[r2SCAN+rVV10//rev-vdW-DF2] CH3CH2CH3/Rh(100) (remark: the same calculation in rev-vdW-DF2 missed its lab check on binding energies): Gibbs adsorption energy within the harmonic approximation at 200 °C and 10 Pa = 0.46 eV, Gibbs adsorption energy within the harmonic approximation at 300 °C and 10 Pa = 0.68 eV, Gibbs adsorption energy within the harmonic approximation at 400 °C and 10 Pa = 0.89 eV
[DFT-r2SCAN] monoclinic HfO2 (P21/c), N on O's site next to a vacancy of O, on the O site with 3 Hf neighbours at a mean 2.08 Å and the O site with 3 Hf neighbours at a mean 2.08 Å, net spin 0 μB at charge +3 and 1 μB at charge +2, in a metastable form at charge +3 (remark: one charge is never the lowest (negative U); one vibration describes it poorly; such values missed their lab check): 1D effective phonon energy ħΩ, charge +3, +3/+2 CCD = 54 meV, S (q = +2, from the q = +3 geometry) = 99, 1D effective phonon energy ħΩ, charge +2, +3/+2 CCD = 35 meV
[DFT-HSE06] fluorine substituting for oxygen in amorphous gallium zinc oxide with Ga:Zn = 2:1, O site, d(Ga–O) = 1.80, 1.84 Å and d(Zn–O) = 2.13 Å in the defect-free cell (remark: a learned potential made the glass; not checked against measurements; one site in one model; one of its charges may have a lower form; the ion has left its site, so it's more like an interstitial near a neutral vacancy): trap depth E_c − E_t (-1/+1) = -0.16 eV
[rev-vdW-DF2] the reaction RuCp2* → Ru(Cp)* + (Cp)* on Al-terminated RuAl(100) precovered with 3.1 CH3CH(CH2)CH3 per nm², 1.61 nm² cell (remark: DFT didn't follow the whole path): transition-state Ru–C bond length for the bond being broken = 3.01 Å, abs(ν_imag) at the TS, rigid slab = 67 cm-1, net Bader charge of the adsorbate at the transition state = -0.35 e, zero-point energy correction to the forward activation energy = -0.09 eV
[HSE06 ΔSCF on r2SCAN+rVV10 geometries] hydroxylated w-ZnO(0001) with a bridging OH coverage of 5.6 nm⁻², Si atom (in C3H9Si; bonded to 3 C, and to O of the surface) of reacted SiHMe3 (split into C3H9Si (on O) and H (on Zn)), coverage 0.92 × 10¹⁴ cm⁻² (remark: its lab check passed, but had no case like this; the slab has an unscreened polarization field; the slab's own field lowers the top's lines by roughly 0.2 eV against the substrate's; other products may be lower): binding energy E_b of the silicon 2p3/2 level with respect to the vacuum level of the surface without adsorbates (calibrated to one measured line) = 103.42 eV
[BEEF-vdW on rescaled rev-vdW-DF2 geometries] F diffusion into the Si-terminated NiSi2(111) surface, 9.8 fluorine adatoms per square nanometer (5 per cell), all left on the surface but the most weakly bound, which moves from its best buried site no deeper than 2.58 Å to its best site 2.58 to 5.16 Å deep (remark: not checked against measurements; a whole plane shifted sideways, so it may depend on the slab's size; not the effective barrier, as the route passes a lower minimum that would trap the atom): transition-state energy relative to the initial state, excluding zero-point energy = 1.81 eV
[r2SCAN on HSE06 geometries] 2H-aluminium nitride, N monovacancy adjacent to a substitutional Ga impurity at the Al site (V_N–Ga_Al), charge +2, spin 1/2, about Cs symmetry, nucleus: Al with 3 N at 1.83 to 1.84 Å, 3.39 Å from the atom with the most spin, mean of 2 alike: ²⁷Al quadrupolar coupling constant = 23.6 MHz, spin density integrated over the atom's Voronoi cell = 0.179 electrons
[HSE06-D3(BJ)] β-Si3N4(0001) surface terminated with 6.0 NH2 and 6.0 NH per nm², band of the C-H stretch of CH bonded to two C and Ru (5 modes per cell) at the reacting site after the step N-H* + RuCp2 → N-Ru(C5H5)* + CpH, cell area 1.5 nm² (remark: such values missed their lab check in r2SCAN+rVV10; the product may have lower forms): intensity-weighted centroid of the harmonic frequencies = 3237 cm-1
[DFT-r2SCAN] crystalline InAlP2 (P-4m2) with 6.8×10²⁰ cm⁻³ of Ge impurities at 6.25% Al-site occupancy, ordered alloy supercell, periodic charge-neutral doping, pristine r2SCAN lattice constants (remark: not checked against measurements): mean lattice strain Δa/a on cell relaxation = 0.128 %, lattice strain parallel to c on releasing the cell constraint = 0.026 %, strain ⊥ c expected on cell optimisation = 0.179 %, (Δa/a)/N_dopant = 1.88 Å^3, computed strain-only band gap change ΔE_g on doping = 0.012 eV
[DD-RSH-CAM] zinc-blende GaP (F-43m), I on P's site (remark: a further charge may be stable): most positive thermodynamically stable charge state = 2 e, lowest stable defect charge state = 0.00 e
[DFT-HSE06] near-interface Sn_In in an a-Al2O3/a-In3GaZn2O8 stack, 2.4 Å from interface 1 in a-In3GaZn2O8, coordinated by 5 O (remark: one site in one model): net spin magnetic moment in charge state +1 = 0.00 μB, shortest bond length of the Sn atom, to O, charge state +1 = 1.951 Å, partial charge of the tin atom from intrinsic atomic orbitals, charge state +1 = 1.71 e
[r2SCAN on r2SCAN+rVV10 geometries] clean monoclinic ZrO2(-111) surface, reacted MeSH (split into CH3S (on Zr) and H (on O)), coverage 0.75 × 10¹⁴ cm⁻² (remark: other products may be lower): ΔE_vac (adsorbate-covered minus adsorbate-free surface) = -0.24 eV
[DD-PBE0 on HSE06 geometries] bixbyite diindium trioxide (Ia-3, cubic), substitutional Zn impurity at the In site adjacent to a substitutional Hf impurity at the In site (Zn_In–Hf_In), charge +1, spin 1/2, on the In site with 6 O at a mean 2.19 Å and the In site with 6 O at a mean 2.19 Å, about C1 symmetry, nucleus: In with 6 O at 2.12 to 2.34 Å, 4.77 Å from the atom with the most spin (remark: a lower, rearranged state exists): NQCC of ¹¹⁵In = -119 MHz, spin density integrated over the atom's Voronoi cell = -0.002 electrons
[HSE06-D3(BJ)//r2SCAN+rVV10] α-cristobalite SiO2(101) with 4.9 F per nm², ligand transfer F* + SnCl4 → Cl* + SnFCl3, which hands Cl to a top Si atom (originally bonded to 3 O and 1 F), 1.63 nm² cell (remark: r2SCAN+rVV10 missed its lab check on barriers): forward activation barrier starting from the adsorbed reactant = 1.63 eV, TS energy relative to separated reactants = 1.18 eV, E_TS − E_products(ads) = 0.81 eV, largest cumulative energy rise from any state to a later one on the reaction and desorption pathway = 1.63 eV
[DFT-r2SCAN] indium mononitride (P6_3mc, hexagonal), wurtzite, (0001)[2-1-10] shear, all other stress components relaxed (remark: not checked against measurements): engineering shear strain at peak shear stress = 28 %
[HSE06 on r2SCAN geometries] cubic SrTiO3 (Pm-3m) doped with La on 6.25% of the Sr sites (1.0×10²¹ cm⁻³), non-SOC calculation, ordered array of neutral impurities, host at its undoped r2SCAN lattice constants (remark: not checked against measurements; forms that distort the whole host were lower): ε_F − ε_c for rigid undoped-host bands at matched electron concentration = 0.167 eV, Fermi-level density of states N(E_F) for the same number of electrons in rigid host bands = 1.1e+22 per eV per cm³
[r2SCAN on HSE06 geometries] zinc-blende GaAs (F-43m), interstitial W, charge +3, spin 3/2, about Td symmetry, nucleus: As with 4 Ga at 2.51 to 2.53 Å and 1 W at 2.81 Å, 2.81 Å from the atom with the most spin, mean of 6 alike (remark: the isotropic part lacks core polarization; in a test radical the isotropic part was over 25% off the all-electron value): ⁷⁵As isotropic hyperfine coupling constant a_iso = 8.81 MHz, ⁷⁵As dipolar hyperfine coupling A_dip (A∥ = A_iso + 2A_dip) = 12.0 MHz
[r2SCAN molecular dynamics] bare a-InGaZnO4 modified by 2:1 F-for-O replacement (0.9/nm²), recoil ejection of InF from the surface, kick along the outward normal to the group InF as a whole with ligands that it shared with its neighbours, which has 3 In-O and 1 F-Ga bonds to the surface and whose In lies 1.10 Å below the highest atom, 1.16 nm² cell at 0 K (remark: not checked against measurements; a learned potential made the glass; the threshold for a recoil of one of its atoms alone could be quite different): critical recoil energy = 12.8 eV, recoil-threshold to frozen-atom-removal energy ratio = 1.76
[HSE06 on r2SCAN geometries] amorphous In-Ga-Zn oxide (In:Ga:Zn = 5:1:6), O atom (bonded to 2 In and 2 Zn; 2.43 Å from the defect) at an O vacancy holding two H (charge 0; as two H on metals; the missing O was bonded to 4 Zn; nearest metals Zn at 1.9 Å, Zn at 1.9 Å, Zn at 1.9 Å, Zn at 2.2 Å and Ga at 3.5 Å) (remark: such values missed their lab check; a learned potential made the glass): nuclear quadrupole coupling constant C_Q of ¹⁷O = -4.14 MHz
[LAK on r2SCAN geometries] amorphous In-Ga oxide (In:Ga = 1:2), O atom (bonded to 2 In and 1 Ga; 2.66 Å from the defect) at interstitial H (charge -1; as H on metal; nearest metals Ga at 1.6 Å, In at 1.9 Å, Ga at 2.9 Å, Ga at 3.3 Å and In at 3.6 Å) (remark: such values missed their lab check; a learned potential made the glass; usually not the lowest form at this charge): nuclear quadrupole coupling constant C_Q of ¹⁷O = 3.30 MHz
[DFT-PBEsol] HfO2 (polar orthorhombic Pca2₁) doped with Al on 12.5% of the cation sublattice and charge-balanced by vacancies on 3.12% of O sites, -2% biaxially strained (001) film, disorder represented by a single Hf28Al4O62 SQS, concerted polarization flip via Pbcm as the oxygens pass between cations from one side of their plane to the other (remark: the same calculation in r2SCAN+rVV10 missed its lab check; a more distorted form of the stress-free polar phase is lower; real films switch at far lower fields): forward-switching intrinsic E_c, from the steepest gradient of the energy–polarization path = 17.1 MV/cm, E_c,int from the path's maximum slope, backward direction = 17.6 MV/cm
[DFT-r2SCAN] Al3InP4 (P-43m, cubic), substitutional Ca impurity at the Al site (Ca_Al), chemically ordered alloy: Bader charge of the Ca atom in charge state -1 = 1.42 e
[LAK on r2SCAN geometries] amorphous Ga-Zn mixed oxide with a molar Ga-to-Zn ratio of 1:2, O atom (bonded to 1 Ga and 3 Zn; 2.83 Å from the defect) at interstitial H (charge -1; as H on metal; nearest metals Zn at 1.7 Å, Ga at 1.8 Å, Ga at 2.7 Å, Zn at 2.8 Å and Zn at 3.0 Å) (remark: such values missed their lab check; a learned potential made the glass; usually not the lowest form at this charge; includes a lasting rearrangement of the glass): nuclear quadrupole coupling constant C_Q of ¹⁷O = 1.67 MHz
[ωB97X-D3(BJ)] gaseous Co(vtms)(CO)(NO)⁻, doublet, anion of: carbonyl(nitrosyl)(vinyltrimethylsilane)cobalt: zero-point vibrational energy = 4.598 eV